DFT results

Task: estimate the r²SCAN result for O interstitial near the amorphous HfO2/amorphous InGaZn4O7 interface (site in a-InGaZn4O7 at 0.5 Å from interface no. 1, bound to 2 O in the +2 state and to 2 Hf plus 1 Zn in the -2 state) (remark: one site in one model; the glass itself may hold the carrier; the defect moves or rebonds away from this site; its depth differs with its charge; the same calculation in HSE06 missed its lab check).
Answer: (+2/0) charge transition level above the a-InGaZn4O7 VBM 0.11 eV

Q: What does r²SCAN give for N_O with added H near the a-Al2O3/a-InGaZn4O7 interface (in the amorphous InGaZn4O7, 2.2 Å away from interface 1) (remark: one site in one model; the glass itself may hold the carrier; the passivant doesn't stay bonded at the defect; includes a wider rearrangement of the stack; an unsure charge correction; its depth differs with its charge; the same calculation in HSE06 missed its lab check)?
A: The (+6/+5) charge transition level above the a-InGaZn4O7 VBM is 0.09 eV.